Simulation summary

LuGe (P21/m) by DFT-r2SCAN -> cell length a 4.148 angstrom, unit-cell edge length b 3.869 angstrom, cell parameter along the c axis 5.619 angstrom, ρ_calc 9.811 g cm⁻³, mean NN distance 2.767 angstrom, mean interatomic distance between lutetium and its 7 nearest neighbouring atoms 2.954 angstrom
Al2AgCo (I-4m2) by r2SCAN+rVV10 -> V/N 13.6 Å3/atom
AgIn4 (I4/mmm) by MACE-MPA-0 (machine-learned potential) -> formation energy from the elements 0.00 eV atom⁻¹
Pb3SeTe2 (Pmmn) by rSCAN (remark: doubtful: it includes the strain energy of another functional's geometry) -> formation energy from the elements -0.55 eV atom⁻¹
In3Au3PdSn2 (P3m1), neutral In vacancy (6-fold site), 36-atom cell by vdW-DF-C09 -> average DOS within approximately ±0.4 eV of the Fermi level 0.382 states/eV per atom
Bi2Pd4Ca3 (C2/m) by PET-OMat-S (machine-learned potential) -> lowest zone-center optical phonon frequency (negative if imaginary) 33.40 cm^-1
Zn5CdS6 (R3), S_i× center, 24-atom simulation cell, with respect to the elemental phases by BLYP (remark: doubtful: it includes the strain energy of another functional's geometry) -> E_f 2.75 eV
WNb2SeS5 (Cm) by rVV10 (remark: doubtful: the cell and its end members may not have kept one structure) -> formation energy referenced to the C2/m phases of Nb2WSe6 and Nb2WS6 2.125 meV per atom